Computed values

Compound; Symmetry; System; Functional; Remark; Result
ZnInGaO4; R3m; As on In's site, ordered model, neutral, 1e20 defects/cm³; HSE06 (partly with r²SCAN force constants) + T-matrix and Boltzmann transport; "the same calculation in r2SCAN missed its lab check; the real, disordered material conducts heat much less well"; "mode-averaged phonon-defect scattering rate at ν = 0.5 THz 0.015 ns⁻¹; mode-averaged phonon-defect scattering rate at ν = 1.5 THz 1.4 ns⁻¹"
Si; -; point defect Pd_i, uncharged defects, concentration 1×10^20 cm^-3; PBEsol (partly with r²SCAN force constants) + T-matrix and Boltzmann transport; "the same calculation in r2SCAN missed its lab check; rough, as an atom is too loosely held to be harmonic"; "mode-averaged phonon-defect scattering rate at ν = 1 THz 14 ns⁻¹; mode-averaged phonon-defect scattering rate at ν = 1.5 THz 38 ns⁻¹; mode-averaged phonon-defect scattering rate at ν = 2 THz 15 ns⁻¹; mode-averaged phonon-defect scattering rate at ν = 3 THz 44 ns⁻¹; mode-averaged phonon-defect scattering rate at ν = 4 THz 70 ns⁻¹; mode-averaged phonon-defect scattering rate at ν = 6 THz 100 ns⁻¹"
zincblende GeSi; -; point defect Fe_Si, ordered cell, 1 × 10²⁰ defects per cm³, each with charge -2 and 4 unpaired electrons, no phonon scattering by free carriers; PBEsol (partly with r²SCAN force constants) + T-matrix and Boltzmann transport; "the same calculation in r2SCAN missed its lab check on dopants that give free carriers; leaves out scattering by the defect's spin or reorientation; the real, disordered material conducts heat much less well; sensitive to a small gap between the defect's levels"; "mode-averaged phonon-defect scattering rate at ν = 0.5 THz 0.051 ns⁻¹; mode-averaged phonon-defect scattering rate at ν = 1 THz 1.1 ns⁻¹; mode-averaged phonon-defect scattering rate at ν = 1.5 THz 25 ns⁻¹; mode-averaged phonon-defect scattering rate at ν = 2 THz 150 ns⁻¹; mode-averaged phonon-defect scattering rate at ν = 3 THz 86 ns⁻¹; mode-averaged phonon-defect scattering rate at ν = 4 THz 80 ns⁻¹"
zinc-blende GaAs; F-43m; interstitial P, charge -1, no free-carrier scattering, 1e20 defects/cm³; HSE06 (partly with r²SCAN force constants) + T-matrix and Boltzmann transport; "the same calculation in r2SCAN missed its lab check on dopants that give free carriers; the defect's scattering is probably a little low; from a small supercell, whose images affect the defect strongly"; "mode-averaged phonon-defect scattering rate at ν = 0.5 THz 0.15 ns⁻¹; mode-averaged phonon-defect scattering rate at ν = 1 THz 3.9 ns⁻¹; mode-averaged phonon-defect scattering rate at ν = 1.5 THz 63 ns⁻¹; mode-averaged phonon-defect scattering rate at ν = 2 THz 98 ns⁻¹; mode-averaged phonon-defect scattering rate at ν = 3 THz 63 ns⁻¹; mode-averaged phonon-defect scattering rate at ν = 4 THz 41 ns⁻¹"
ZnTe; -; point defect O_Te, charge state 0, optimized geometry with off-center O, 1E20 defects/cc; PBEsol (partly with r²SCAN force constants) + T-matrix and Boltzmann transport; the same calculation in r2SCAN missed its lab check; "mode-averaged phonon-defect scattering rate at ν = 0.5 THz 0.68 ns⁻¹; mode-averaged phonon-defect scattering rate at ν = 1 THz 34 ns⁻¹; mode-averaged phonon-defect scattering rate at ν = 1.5 THz 46 ns⁻¹; mode-averaged phonon-defect scattering rate at ν = 2 THz 74 ns⁻¹"
GaN; -; point defect Ni_Ga, q = -1, S = 2/2, without phonon–carrier scattering, n_def = 1×10²⁰ cm⁻³; HSE06 (partly with r²SCAN force constants) + T-matrix and Boltzmann transport; "the same calculation in r2SCAN missed its lab check on dopants that give free carriers; the defect's scattering is probably a little low; leaves out scattering by the defect's spin or reorientation; from a small supercell, whose images affect the defect strongly"; "mode-averaged phonon-defect scattering rate at ν = 1 THz 0.23 ns⁻¹; mode-averaged phonon-defect scattering rate at ν = 1.5 THz 1.3 ns⁻¹; mode-averaged phonon-defect scattering rate at ν = 2 THz 5.2 ns⁻¹; mode-averaged phonon-defect scattering rate at ν = 3 THz 45 ns⁻¹; mode-averaged phonon-defect scattering rate at ν = 4 THz 54 ns⁻¹; mode-averaged phonon-defect scattering rate at ν = 6 THz 27 ns⁻¹"